Computed values

compound & space group & system & method & remark & result \\
\hline
Ge2 Sb2 Se2 Te3 & Cm & - & GGA-PBEsol & - & shortest distance from Sb to its first shell of neighbours 2.829 Å; longest distance from Sb to its first shell of neighbours 3.089 Å \\
Ca1 La2 Se4 & I-42d & on the lattice of CaLa2S4 & GGA-PBEsol & - & hole mass (harmonic mean over directions) 0.601 m_e \\
ordered Cd$_{0.75}$Hg$_{0.25}$Te & P-43m & +1% biaxial strain in the (001) plane & DFT-LDA & - & density 6.506 g/cm³; mean distance to the nearest neighbour 2.789 Å; shortest distance from Te to its first shell of neighbours 2.787 Å; longest distance from Te to its first shell of neighbours 2.801 Å; strain normal to the (001) plane -1.394 % \\
Ca1 Cu1 O4 Sn1 & I4mm & at 6 GPa & GGA-PBEsol & - & change in volume -4.058 % \\
cadmium metastannate & C2/m & -1% biaxial strain in the (010) plane & DFT-LDA & - & energy relative to the unstrained cell 1.667 meV/atom; mean in-plane stress, positive in tension -1.998 GPa \\
ordered Hg$_{0.2}$Zn$_{0.8}$S & R3m & - & PET-OMat-S (machine-learned potential) & - & volume 21 Å³/atom \\
Ge1 N8 Si4 Zr1 & Pm & +1% uniaxial strain along [001] & GGA-PBE & - & longest distance from Ge to its first shell of neighbours 1.910 Å; mean transverse strain -0.299 % \\
HfSSe & C2/m & - & GGA-PBE & - & calculated smallest direct gap 0.419 eV \\
α-quartz germania & P3$_2$21 & +2% biaxial strain in the (0001) plane & LAK & doubtful & hole mass (harmonic mean over directions) 4.273 m_e \\
GaAlNP & P3m1 & - & MACE-MPA-0+D3(BJ) (machine-learned potential) & without LO-TO splitting & highest zone-center phonon 602 cm-1 \\
Co1 Ge1 Ir1 & P6$_3$/mmc & at 6 GPa & GGA-PBEsol & - & density of states within about 0.2 eV of the Fermi level 0.672 states/eV per atom \\
antimony(III) telluride & - & sheet, +4% uniaxial strain in its plane, at right angles to a shortest lattice vector & DFT-LDA & - & lattice constant a 4.168 Å; lattice constant b 10.77 Å; mean distance to the nearest neighbour 2.890 Å; height between the outermost atoms 6.243 Å; shortest distance from Sb to its first shell of neighbours 2.825 Å; longest distance from Sb to its first shell of neighbours 3.309 Å \\
wurtzite zinc(II) selenide & - & +0.8% uniaxial strain along [0001] & DFT-LDA & - & energy relative to the unstrained cell 0.453 meV/atom; uniaxial stress, positive in tension 0.825 GPa \\
CdZn5O6 & P3m1 & +1% biaxial strain in the (0001) plane, other dimensions held & GGA-PBE & - & energy relative to the unstrained cell 1.852 meV/atom; mean in-plane stress, positive in tension 2.506 GPa \\
B1 In1 Sb2 & P-4m2 & +2% biaxial strain in the (001) plane, other dimensions held & r²SCAN & - & density of states within about 0.2 eV of the Fermi level 0.073 states/eV per atom; energy relative to the unstrained cell 8.134 meV/atom; mean in-plane stress, positive in tension 2.492 GPa \\
CuSn4 & Ccce & +3% biaxial strain in the (010) plane & GGA-PBE & - & volume 25 Å³/atom \\
Al2 Ga1 N6 Sc3 & Amm2 & +2.4% biaxial strain in the (100) plane & DFT-LDA & - & calculated band gap 1.4 eV \\
ordered BaHg$_{0.5}$Zn$_{0.5}$O$_2$ & P4/mmm & - & PBE+D3 & - & formation energy -1.9 eV/atom \\
Fe1 Pt5 & P-3m1 & - & SevenNet-l3i5 (machine-learned potential) & - & bulk modulus 205 GPa \\
Nb2WMo & Pmm2 & +2% biaxial strain in the (001) plane, other dimensions held & GGA-PBEsol & - & density of states within about 0.2 eV of the Fermi level 0.659 states/eV per atom \\
S1 Se1 Zr1 & - & sheet, on the lattice of PtSSe & GGA-PBEsol & - & ionization potential 5.6 eV \\
ordered Cd$_{0.25}$Mg$_{0.5}$Zn$_{0.25}$O & Pm & +3.38% shear strain between [010] and [001] & GGA-PBEsol & - & hole mass (harmonic mean over directions) 1.013 m_e; energy relative to the unstrained cell 1.535 meV/atom; shear stress 1.131 GPa \\
Nb1 Se5 Ta1 & I4mm & - & GGA-PBEsol & - & density 4.077 g/cm³; mean distance to the nearest neighbour 2.426 Å; lattice constant a 6.765 Å; lattice constant c 11.90 Å; mean distance from the Se site to its 2 nearest neighbours 2.448 Å \\
ordered Na$_{0.5}$Li$_{0.5}$FeBi & P4mm & - & MACE-MPA-0 (machine-learned potential) & - & formation energy 0.1 eV/atom \\
HfSeTe & P3m1 & +3% uniaxial strain along [11-20] & PBE+D3(BJ) & - & lattice constant a 3.796 Å; lattice constant c 19.04 Å; density 7.936 g/cm³; mean distance to the nearest neighbour 2.751 Å; shortest distance from Hf to its first shell of neighbours 2.655 Å; longest distance from Hf to its first shell of neighbours 2.894 Å \\
B1 In1 N2 & R3m & - & GGA-PBE & - & lowest optical phonon at the zone centre (negative if imaginary) -50.44 cm⁻¹ \\
Ba2 O6 Pb1 Ti1 & Amm2 & -1.5% uniaxial strain along [100] & r2SCAN+rVV10 & doubtful & hole mass (harmonic mean over directions) 0.594 m_e \\
Cr1 Fe1 Ni2 & Pmmm & - & GGA-PBE & - & longest distance from Ni to its first shell of neighbours 2.537 Å \\
karrooite (magnesium dititanate) & Cmcm & +1% biaxial strain in the (100) plane & optB88-vdW & doubtful & hole mass (harmonic mean over directions) 1.115 m_e \\
ordered Hg$_{0.25}$Mg$_{0.75}$S$_{0.5}$Se$_{0.5}$ & Cmm2 & - & r2SCAN+D3(BJ) & doubtful & hole mass (harmonic mean over directions) 0.481 m_e \\
TaMoTe4 & - & sheet & PET-OMat-S (machine-learned potential) & - & formation energy -0.3 eV/atom \\
ordered Bi$_2$Te$_{1.5}$Se$_{1.5}$ & - & sheet, +1.5% biaxial strain in its plane & MACE-MPA-0 (machine-learned potential) & - & energy relative to the unstrained cell 3.085 meV/atom; mean in-plane stress, positive in tension 0.985 N/m \\